First-principles data

At the DFT (r2SCAN) level, YSr2SbO6 [#14] (at 8 GPa) shows a conduction-band effective mass of 0.53 m_e.